Formula & Symmetry & System & Functional & Mean distance to the nearest neighbour [Å] & Distance between the film's outermost nuclei [Å] & Shortest distance between two atoms [Å] \\
\hline
CaPtSi & No. 62 & (010) surface plane, 4.3-Å-thick slab & r²SCAN & 2.530 & 2.760 & 2.311 \\